DFT results

Tl5Sb10As3S22 (P1)
functional: r2SCAN+rVV10
net magnetic moment μ: 0.00 μB/atom